First-principles data

monoclinic YScTaNbO₈ (space group C2)
functional: LAK
remark: doubtful: it includes the strain energy of another functional's geometry
enthalpy of mixing ΔH_mix from the C2 end members Y₂TaNbO₈ and Sc₂TaNbO₈: 13.78 meV per atom